Compound  Space group  Theory  Remark  Energy of mixing from Sr2AgPdAu8 and Sr2AgPdNi8 in the P-6m2 structure [meV/atom]
Au₄Ni₄PdAgSr₂  C2, no. 5  BEEF-vdW  doubtful: it includes the strain energy of another functional's geometry  6.132